Computed values

compound & space group & method & result \\
\hline
Ag2 Ca6 Sn7 & C2/m, monoclinic & r²SCAN & mean Bader basin volume (Ca) 15.9 Å³; mean Bader basin volume (Ag) 24.1 Å³; mean Bader basin volume (Sn) 39.5 Å³ \\
As1 Cu1 Pd3 & P2$_{1}$/m, monoclinic & r²SCAN & unscreened plasma energy of free electrons 4.01 eV; least unscreened plasma energy over polarisations 3.30 eV; plasmonic quality −ε1/ε2 at 633 nm 0.25; sunlight absorbed by an opaque piece 38 %; daylight through a 10 nm film 25 %; width of hyperbolic range 0.00 eV \\
Ac1 Ce3 K4 Se8 & R$\bar{3}$m, rhombohedral & r2SCAN+rVV10 & mean Bader charge (K) 0.80 e; mean Bader charge (Ce) 1.82 e; mean Bader charge (Ac) 1.99 e; mean Bader charge (Se) -1.33 e \\
Ca1 In6 Ni6 & Immm, orthorhombic & r²SCAN & mean Bader charge (Ca) 1.31 e; mean Bader charge (Ni) -0.38 e; mean Bader charge (In) 0.16 e \\
Ba2 La1 O6 U1 & R$\bar{3}$, rhombohedral & r2SCAN+U & nearest neighbours (U–O) 2.16 Å; nearest neighbours (La–O) 2.40 Å; nearest neighbours (Ba–O) 2.67 Å \\
As1 K2 O4 Rb1 & I$\bar{4}$2m, tetragonal & r²SCAN & volume 19.2 Å³ per atom \\
Au2 Sn3 Sr1 & C2/m, monoclinic & r²SCAN & volume 25.9 Å³ per atom \\
Al1 Cu1 Nd1 & P$\bar{6}$2m, hexagonal & r²SCAN & mean Bader basin volume (Nd) 20.8 Å³; mean Bader basin volume (Cu) 22.3 Å³; mean Bader basin volume (Al) 18.2 Å³ \\
Au1 S3 Sn1 Y1 & Cmcm, orthorhombic & r²SCAN & bulk modulus 48 GPa \\
Ba1 P1 Rb1 Se4 & P2$_{1}$/m, monoclinic & r2SCAN+rVV10 & energy above hull 0.0 meV/atom; cohesive energy 3.72 eV/atom; density 4.30 g/cm³ \\
Ag2 Hf3 Mg2 & Cmmm, orthorhombic & r²SCAN & formation energy -0.03 eV per atom \\
Cs3Sc(AsO4)2 & P-3m1 & r²SCAN & electron density of states mass 0.71 m_e; effective density of conduction states at 300 K 1.5e+19 per cm³; distance to the next conduction band 0.65 eV; hole mass 4.7 m_e; hole density of states mass 9.9 m_e; effective density of valence states at 300 K 7.8e+20 per cm³ \\
Rb3CoRh2Se6 & C2/m & r²SCAN & volume 23.5 Å³ per atom \\
ScNbP & Pnma & r²SCAN & wavelength (dip in reflectance) 410 nm; reflectance (dip in reflectance) 42 % \\
F6 K3 N1 O3 Si1 & P6$_{3}$/mmc, hexagonal & HSE06 & calculated least direct gap 5.58 eV; calculated band gap with spin-orbit coupling 5.58 eV \\
AgCu6VMo5O24 & P1 & r²SCAN & electron mass (at 8° from a) 24 m_e \\